HSE06+D3 predicts that YFBr2 in P63/mmc has a volume per atom of 24.4 Å³ per atom.
HSE06 predicts that a Mn atom occupying a Si lattice site (MnSi) (next to 2 Si and 6 Zr) in C49 ZrSi2 (1 in every 36 substituted) has a substitution energy of 1.08 eV.
HSE06 predicts that Sn substituting for Zn (next to 4 Mg and 8 Pt) in MgPt4Zn3 in I4/mmm (1 in 15) (remark: doubtful) has a density of states N(E) averaged over approximately EF ± 0.4 eV of 0.196 states/eV per atom.
HSE12s+SOC gives the (100) facet of tetragonal TiRh2Si (titanium rhodium silicide) in I4/mmm, tetragonal (d_slab = 7.8 Å) (remark: doubtful: it includes the strain energy of another functional's geometry) a surface energy per unit area of 2.54 J m-2.
r2SCAN gives tetragonal Fe2NiAs (iron nickel arsenide) in I-4, tetragonal (remark: doubtful: it includes the strain energy of another functional's geometry) a formation energy from the elements of -0.03 eV/atom.
HISS gives the (110) surface of Mg2SeTe in I-42d (4.4 Å film) (remark: doubtful: it includes the strain energy of another functional's geometry) a surface energy per unit area of 0.37 J m-2.
HSEsol gives the (110) facet of tetragonal CsKPdH2 (cesium potassium palladium hydride) in I4mm, tetragonal (d_slab = 12.0 Å) an IP of 3.31 eV.
r2SCAN+D3(BJ)-ATM predicts that orthorhombic ZrSnS3Se in Pmn2_1, orthorhombic has a volume per atom of 24.3 Å³ per atom.
r2SCAN predicts that romarchite (SnO) has a density of states N(E) averaged over approximately EF ± 0.4 eV of 0.033 states/eV per atom.
r2SCAN gives Zr substituting for Ti (site 2 of 2) in Ti4GaC2Se in P-6m2 (1 in 16) a cell length a of 3.187 Å, a c-axis length of 12.51 Å, a ⟨d⟩ from the doped site to its 3 NNs of 2.268 Å and a volumetric strain based on volume per atom of 1.493 %.
rev-vdW-DF2 gives the (110) facet of tetragonal Cd4SnS5 (cadmium tin sulfide) in I4/mmm, tetragonal (d_slab = 10.9 Å) a calculated band-gap energy of 0.00 eV.
r2SCAN predicts that Ta substituting for Mo in ZrMo2O8 in C2/c (1 in 8) has a substitution energy of -0.58 eV.
HSE06 gives Zn substituting for Co in ZrCo2BSi in I4mm (1 in 10) a substitution energy of 1.36 eV.
PET-MAD-S 1.6 (machine-learned potential) gives a neutral Al antisite on the Ti site (AlTi) (site 4 of 5) in trigonal Ti5Cu3Al2 intermetallic in P3m1, trigonal (40-atom cell, chemical potentials of the pure elements) a formation energy E_f of -1.05 eV.
HSE06 gives the (101) facet of tetragonal V8Sn intermetallic in I4/mmm, tetragonal (d_slab = 11.5 Å) a calculated band-gap energy of 0.00 eV.
PBEsol predicts that the (001) surface of Hf2TiN2 in C2/m (5.6 Å film) has a density of states N(E) averaged over approximately EF ± 0.2 eV of 0.788 states/eV per atom.
r2SCAN gives monoclinic In5BAs6 in Pm, monoclinic a mean In–neighbor distance (4 nearest neighbors) of 2.629 Å.
r2SCAN predicts that an As atom occupying a Te lattice site (AsTe) in monoclinic CsNaHgTe2 (cesium sodium mercury telluride) in C2/m, monoclinic (1 in every 12 substituted) has a M_tot per cell of 1 Bohr magnetons and a maximum site-projected spin moment of 0.429 Bohr magnetons.
r2SCAN gives monoclinic Ge2Si in P2_1, monoclinic a volume per atom of 20.0 Å³ per atom.
PBEsol predicts that a (110)-oriented slab of PbO2 (lead oxide) (with a thickness of about 9 Å) has a calculated band-gap energy of 0.37 eV.
PBEsol gives a Ca atom occupying an Y lattice site (CaY) (next to 3 As and 3 Bi) in triclinic Y6As2SbBi3 in P-1, triclinic (1 in every 18 substituted) a substitution energy of 0.68 eV.
r2SCAN gives orthorhombic HfTaV2Ge2 (hafnium tantalum vanadium germanide) in Cmcm, orthorhombic a formation energy from the elements of -0.56 eV/atom.
r2SCAN gives the (110) facet of tetragonal NbAu4Ag intermetallic in P4/mmm, tetragonal (d_slab = 6.1 Å) a density of states N(E) averaged over approximately EF ± 0.2 eV of 0.601 states/eV per atom.
rSCAN predicts that a (001)-oriented MoSi2-type OsAl2 surface (d_slab = 4.1 Å) (remark: doubtful) has an electron work function of 3.60 eV.
HSE06 gives triclinic PdFe3CuNi2 intermetallic in P1, triclinic (remark: doubtful: it includes the strain energy of another functional's geometry) a formation energy from the elements of -0.11 eV/atom.
PBEsol predicts that the (010) facet of monoclinic Ca2HfPbO6 (calcium hafnium lead oxide) in P2_1/c, monoclinic (d_slab = 8.7 Å) has an EA of 4.67 eV.
OFR2 predicts that the (110) facet of cubic TiRhCoZn intermetallic in F-43m, cubic (d_slab = 10.4 Å) has an electron work function of 4.50 eV.
HSE06 predicts that the (110) facet of cubic HfZrRuRh intermetallic in F-43m, cubic (d_slab = 6.9 Å) (remark: doubtful: it includes the strain energy of another functional's geometry) has a surface energy per unit area of 1.86 J m-2.
LDA predicts that a Bi atom occupying a S lattice site (BiS) (site 2 of 2) in monoclinic SiS2 in P2_1/c, monoclinic (1 in every 24 substituted) has a M_tot per cell of 1 Bohr magnetons and a maximum site-projected spin moment of 0.633 Bohr magnetons.
HSE06 predicts that the (100) facet of tetragonal SrInP (strontium indium phosphide) in P4/nmm, tetragonal (d_slab = 6.4 Å) has a density of states N(E) averaged over approximately EF ± 0.2 eV of 0.179 states/eV per atom.
HSE06 gives a Zr atom occupying a W lattice site (ZrW) in tetragonal TaW2Mo5 intermetallic in I4/mmm, tetragonal (1 in every 8 substituted) a substitution energy of 0.15 eV.
AM05 gives Sb substituting for Bi in rhombohedral Bi in R-3m (1 in 32) (remark: doubtful) a density of states N(E) averaged over approximately EF ± 0.4 eV of 0.195 states/eV per atom.